{"formula": "dried non-crystalline SiO2 featuring exposed, strained Si sites and free OH groups at an areal density of 1.4 nm⁻²", "case": "(tert-butyl)phosphine adsorbed, in-plane cell area 1.45 nm², pressure of the gas 10 Pa", "xc": "transition-state theory on HSE06-D3(BJ)//r2SCAN+rVV10", "remark": "not checked against measurements; one patch of a glass that a learned potential made; the slab has a lower form", "log10 of the equilibrium fractional coverage by the intact molecule, ignoring reactions (250 °C)": -1.2}